Simulation summary

At the GGA-PBEsol level, Sr2SnS4 in Ama2 (under uniaxial strain of +2% in the [100] direction) shows an effective mass of electrons of 0.40 m₀.

At the r²SCAN level, Sn2SiGeO8 in Immm (+3% biaxial strain in the (001) plane, other dimensions held) shows an effective mass of electrons of 0.18 m₀.

According to revPBE+D3(BJ), Sb2AsPO10 in C2 has an effective mass of electrons of 0.55 m₀.

According to GGA-PBE, Bi3V3N8 in Pm (uniaxial strain ∥ [100]: +2.4%, transverse dimensions constant) has an effective mass of electrons of 0.77 m₀.

According to GGA-PBE, YInGa4Al2N8 in Pm (under uniaxial strain of -1.2% in the [100] direction) has an effective mass of electrons of 0.20 m₀.

In experiments on CuI (F-43m), the electron mass is 0.33 m_e (weighted average over directions). According to r²SCAN, gamma-CuI in F-43m has an effective mass of electrons of 0.18 m₀.

At the GGA-PBE level, an isolated sheet of Sb2Se3 shows an effective mass of electrons of 0.14 m₀.

At the GLLB-SC level, Li8HfO6 in R-3 shows an effective mass of electrons of 0.67 m₀.